## Cs5CuBi2 (R-3m), (11-20) surface, slab thickness = 6.4 Å
HISS+SOC results
remark: doubtful: the gap is so narrow that the bands may be crossed or inverted
calculated direct band gap: 0.134 eV